Calculated properties

formula  space group  functional  result
Y3Pt2Sn3  Cmcm  r2SCAN  N(E_F) including spin-orbit coupling 0.29 per eV per atom
AuGaAl  P42/mmc  r2SCAN  N(E_F) including spin-orbit coupling 0.28 per eV per atom
NiPtTe4  P2/m  r²SCAN+rVV10  N(E_F) including spin-orbit coupling 0.49 per eV per atom
Nb3WCr8  P3m1  r2SCAN  N(E_F) including spin-orbit coupling 0.95 per eV per atom; E_coh with spin-orbit coupling 4.35 eV/atom
ThAu4  C2/m  r2SCAN  N(E_F) including spin-orbit coupling 0.40 per eV per atom
Pt2FeGa  I4/mmm  r2SCAN  N(E_F) including spin-orbit coupling 0.36 per eV per atom
Ta4Mo3Fe  Pmmm  r2SCAN  N(E_F) including spin-orbit coupling 0.54 per eV per atom
CoTaSe4  Pmn21  r²SCAN+rVV10  N(E_F) including spin-orbit coupling 0.12 per eV per atom
Pt8Ga2As  P4/mmm  r2SCAN  N(E_F) including spin-orbit coupling 0.44 per eV per atom
Sr3ScSn6  R-3c  r2SCAN  N(E_F) including spin-orbit coupling 0.55 per eV per atom
ScTiIr  P-62m  r2SCAN  N(E_F) including spin-orbit coupling 1.07 per eV per atom; E_coh with spin-orbit coupling 5.83 eV/atom
HoPt3  Pm-3m  r2SCAN  N(E_F) including spin-orbit coupling 0.74 per eV per atom
CuAuSb4  P21/c  r2SCAN  N(E_F) including spin-orbit coupling 0.40 per eV per atom
RhPd4Au  C2/m  r2SCAN  N(E_F) including spin-orbit coupling 1.02 per eV per atom
La3Pt2Sn4  C2/m  r2SCAN  N(E_F) including spin-orbit coupling 0.44 per eV per atom
AcAuZn  P63/mmc  r2SCAN  N(E_F) including spin-orbit coupling 0.62 per eV per atom